First-principles data

r²SCAN+rVV10 run on ZnF2(110) with a single extra ZnF2 formula unit, ligand transfer F* + AlCl(CH3)2 → Cl* + AlF(CH3)2, which hands Cl to the added Zn atom (originally bonded to 5 F), 1.65 nm² cell (remark: the product has a lower form) finished: length of the newly formed Cl-Zn bond in the product = 2.09 Å